Computed values

* Cs6ZnSnTe6 (Cm, No. 8): PBEsol (remark: doubtful) hole effective mass (harmonic mean over directions) 4.029 m_0
* MgAl2HfO6 (Imm2): PBEsol hole effective mass (harmonic mean over directions) 1.259 m_0
* WSeTe (P-6m2, No. 187), +1.5% (0001) biaxial strain: LDA hole effective mass (harmonic mean over directions) 0.891 m_0, energy relative to the unstrained structure 6.072 meV per atom, average in-plane stress (tensile positive) 2.942 GPa
* WMoSe2Te2 (P3m1), -1.5% biaxial strain in the (0001) plane, other dimensions held: r²SCAN+rVV10 hole effective mass (harmonic mean over directions) 1.065 m_0
* LuYAl2O6 (R32, No. 155): PBE hole effective mass (harmonic mean over directions) 0.914 m_0
* HfSn3Se6S2, nanosheet, +0.75% in-plane biaxial strain: PBE hole effective mass (harmonic mean over directions) 0.429 m_0
* ordered Al0.5Ga0.5As0.5P0.5 (Pmm2, No. 25): r²SCAN hole effective mass (harmonic mean over directions) 0.246 m_0
* ordered In0.5Al1.5O3 (Cm, No. 8): PBEsol hole effective mass (harmonic mean over directions) 2.843 m_0
* GeSi5 (Pmma, No. 51), [010] axis strained uniaxially by -0.8%: GFN1-xTB (tight binding) hole effective mass (harmonic mean over directions) 0.281 m_0, energy relative to the unstrained structure 0.542 meV per atom, applied uniaxial stress (σ > 0 for tension) -0.970 GPa
* TiSiO4 (I-4, No. 82): PBE (remark: doubtful) hole effective mass (harmonic mean over directions) 1.676 m_0
* Si2GeN4 (P21/m, No. 11), [010] axis strained uniaxially by -1%: GFN1-xTB (tight binding) hole effective mass (harmonic mean over directions) 2.098 m_0, energy relative to the unstrained structure 1.125 meV per atom, applied uniaxial stress (σ > 0 for tension) -3.059 GPa
* PbGe2SiO8 (Cmm2, No. 35): PBEsol hole effective mass (harmonic mean over directions) 1.444 m_0, arithmetic mean of the Voigt and Reuss shear moduli 106.3 GPa, Young's modulus E in the Hill approximation 273.4 GPa
* ZrGeSiO6 (P2), at 5 GPa: mBJ (remark: doubtful) hole effective mass (harmonic mean over directions) 4.088 m_0
* Al5YN6 (P4/mmm, No. 123): LDA (remark: doubtful) hole effective mass (harmonic mean over directions) 0.190 m_0
* Pb3Zr2SnO9 (Amm2, No. 38): PBE+U (remark: doubtful) hole effective mass (harmonic mean over directions) 1.764 m_0
* Al3As2Sb (Cm), +1% biaxial strain in the (001) plane: PBEsol (remark: doubtful) hole effective mass (harmonic mean over directions) 0.221 m_0
* SiO2 (P6222, No. 180), [0001] axis strained uniaxially by +0.5%: PBE (remark: doubtful) hole effective mass (harmonic mean over directions) 2.769 m_0
* SnO2 (I4/m), +0.8% uniaxial strain along [001]: vdW-DF-cx (remark: doubtful) hole effective mass (harmonic mean over directions) 7.418 m_0
* BaPbHf2O6 (P4/mmm), -2.4% biaxial strain in the (001) plane: PBEsol hole effective mass (harmonic mean over directions) 0.496 m_0, energy relative to the unstrained structure 22.50 meV per atom, average in-plane stress (tensile positive) -10.97 GPa
* Y3Sc2GaN6 (P3m1, No. 156): GLLB-SC hole effective mass (harmonic mean over directions) 0.649 m_0
* YTeI, nanosheet, constrained to the BiTeI lattice: PBEsol hole effective mass (harmonic mean over directions) 0.525 m_0
* HfNF (F-43m, No. 216): PBEsol (remark: doubtful) hole effective mass (harmonic mean over directions) 1.188 m_0
* ordered SrZr0.5Ti0.5O3 (P4/mmm, No. 123), pressurized to 12 GPa: PBEsol (remark: doubtful) hole effective mass (harmonic mean over directions) 1.197 m_0
* ZrGe5N8 (R-3m): PBEsol hole effective mass (harmonic mean over directions) 0.398 m_0